{"formula": "Fe3CrAs3", "sg": "C2/m", "xc": "r2SCAN+rVV10", "remark": "the magnetic order is undecided", "total magnetic moment per atom [μB per atom]": 0.33}
{"formula": "NiBaTe3", "sg": "C2/m", "xc": "r²SCAN", "remark": "the magnetic order is undecided", "total magnetic moment per atom [μB per atom]": 0.04}
{"formula": "InMnCuO4", "sg": "P2/m", "xc": "r2SCAN+U", "total magnetic moment per atom [μB per atom]": 0.00}
{"formula": "IrSc2O6", "sg": "P321", "xc": "r²SCAN", "total magnetic moment per atom [μB per atom]": 0.00}
{"formula": "Fe9Mg3O15N", "sg": "R3m", "xc": "HSE", "total magnetic moment per atom [μB per atom]": 0.89}
{"formula": "SmNa3Sb2", "sg": "Ia-3", "xc": "r2SCAN+rVV10", "remark": "4f moments left out", "total magnetic moment per atom [μB per atom]": 0.00}
{"formula": "RhMn2Ge", "sg": "P4/mmm", "xc": "r²SCAN", "total magnetic moment per atom [μB per atom]": 0.00}
{"formula": "VMnNaO4", "sg": "Pnma", "xc": "r2SCAN+U+rVV10", "total magnetic moment per atom [μB per atom]": 0.00}